Simulation summary

Formula  Space group  System  Functional  Remark  Result
InGaSe2  P3m1  -  r2SCAN+rVV10  -  volume per atom 27 Å³/atom
Sn<sub>2</sub>Ca<sub>4</sub>SeS<sub>7</sub>  Pm  -  PBEsol  doubtful  average ε<sub>∞</sub> 7.467; long-wavelength index of refraction (isotropic average) 2.733
Sr<sub>3</sub>STe<sub>2</sub>  P-3m1  -  r2SCAN  -  computed direct gap E<sub>g</sub>,dir 2.736 eV
Sr3CuAg2As3  R32  -2% biaxial strain in the (10-10) plane  r2SCAN+rVV10  -  DOS within ~0.2 eV of E<sub>F</sub> 0.130 states/eV per atom; E(ε) − E(0) 7.511 meV per atom; mean in-plane normal stress in the tension-positive convention -2.610 GPa
Nb3IrNi2  P4/mmm  -  HSE06  -  DOS within ~0.4 eV of E<sub>F</sub> 0.673 states/eV per atom
TiVCN  P4/nmm  -  vdW-DF-C09  -  DOS within ~0.2 eV of E<sub>F</sub> 0.512 states/eV per atom
BiOsBa<sub>2</sub>O<sub>6</sub>  R-3  uniaxial strain ∥ [1-100]: +0.75%  LDA  not the ground state  computed E<sub>g</sub> 0.0 eV
GaGeO<sub>3</sub>  P-31m  -3.6% axial strain along [11-20] at fixed cross-section  SevenNet-0 (machine-learned potential)  -  E(ε) − E(0) 11.79 meV per atom; tension-positive uniaxial stress -8.185 GPa
Cu<sub>2</sub>SrP  I-4m2  -  optB88-vdW  -  volume per atom 20 Å³/atom
Cu<sub>3</sub>Sc<sub>4</sub>  R-3m  constrained to the Sc<sub>4</sub>Ir<sub>3</sub> lattice  BEEF-vdW  -  DOS within ~0.2 eV of E<sub>F</sub> 1.032 states/eV per atom
PbLiNaGeS<sub>4</sub>  I-4  -  HSE06  -  ΔH<sub>f</sub> -0.9 eV atom⁻¹
La4Se3S3  Pmc21  -  HSE06  -  ΔH<sub>f</sub> -2.4 eV atom⁻¹